Computed values

Th₂SnH₄ [No. 140] by r2SCAN, harmonic => mean force constant of Sn (r2SCAN) 103 N/m